Calculated properties

V13Al3 (Pm-3m, No. 221); r2SCAN meta-GGA; volume per atom: 14.1 Å³/atom
CsHgClF2 (P4/mmm); r2SCAN+rVV10; volume per atom: 22.4 Å³/atom
SrLaCoO4 (Cmcm); r2SCAN+U; volume per atom: 12.7 Å³/atom
FeSbO4 (P21/c); r2SCAN+U; volume per atom: 11.1 Å³/atom